Simulation summary

crystal	symmetry	functional	remark	result
Sb$_{7}$O$_{6}$F$_{3}$	R3m, #160	r2SCAN+rVV10	-	calculated band gap E$_{g}$ 2.29 eV
LaPdSb	P6$_{3}$mc, #186	DFT (r2SCAN)	-	theoretical density 7.96 g/cm³; formation energy with respect to competing phases -96 meV atom⁻¹; cohesive energy 4.79 eV atom⁻¹; N(E$_{F}$) 0.14 per eV per atom
Ba$_{6}$Sc$_{2}$Ti$_{4}$O$_{17}$	P6$_{3}$/mmc, #194	hybrid DFT (HSE06)	-	net magnetization 0.00 μB/atom
CrNi$_{23}$Sn$_{8}$	Amm2, #38	DFT (r2SCAN)	-	formation energy from the elements -0.11 eV atom⁻¹
FeInV$_{2}$O$_{8}$	Pnnm, #58	r2SCAN+U	the magnetic order is undecided	largest atomic magnetic moment 4.04 Bohr magnetons; μ_0M_s 0.38 T; ferromagnetic stabilization energy relative to the lowest competing magnetic order -1 meV per magnetic atom
Ta$_{8}$Nb$_{8}$PbSe$_{7}$	P4mm, #99	r2SCAN+rVV10	-	volume per atom 19.1 Å3/atom
Li7AlNb2O10	P1	DFT (r2SCAN)	-	formation energy from the elements -2.65 eV atom⁻¹
LiNiSb	F$\bar{4}$3m, #216	r2SCAN+rVV10	-	net magnetization 0.00 μB/atom